First-principles data

We ran r2SCAN molecular dynamics on one impact of a neutral 35 eV Ar atom on bare monoclinic HfO2(-111) (incident along the normal, aimed at a point 0.1 Å from the highest atom, which is O, on a line that passes 0.10 Å from O at the top and 1.82 Å from Hf 0.9 Å below the top, slab at 0 K) (remark: one trajectory, not a mean) and found that its greatest depth of the Ar (below the host's highest atom, negative above it) is -0.23 Å, its closest approach of the projectile to any Hf atom is 2.40 Å, its closest approach of the projectile to any O atom is 1.46 Å, its greatest recoil energy of any of the slab's O atoms is 12.77 eV and its greatest recoil energy of any of the slab's Hf atoms is 2.90 eV.